Calculated properties

We ran DFT (PBEsol) on interfacial Mn at coincident Mo(110)/3C-SiC(111) (Si-terminated) (one impurity atom per 0.84 nm², near-coincidence match of 6:5 surface cells, in-plane rotation 19.5°, misfit accommodated by straining SiC 2.3% and 0.2%) (remark: the same calculation in r2SCAN missed its lab check; an idealized interface, with no sites tried inside the SiC) and found that its change in Griffith work of interfacial separation per solute atom (Rice-Wang, negative if embrittling), solute on the molybdenum fracture surface is -0.18 eV.
We ran RPBE on Nb segregant at the Ta-terminated Mo(110)/WC-type TaN(0001) coincidence interface (one impurity atom per 1.05 nm², near-coincidence match of 15:14 surface cells, in-plane rotation 0.4°, misfit accommodated by straining TaN 1.4% and -0.7%) (remark: the same calculation in r2SCAN missed its lab check; an idealized interface, with no sites tried inside the TaN) and found that its solute-induced change in the work of separation per solute atom in the Rice-Wang model, solute on the TaN side after fracture (negative = embrittling) is 1.05 eV.